- CrWNi6 (space group P4/mmm, #123), 1 + 1 superlattice: GAM density of electronic states g(E) within roughly 0.4 eV on either side of the Fermi level 1.648 states/eV per atom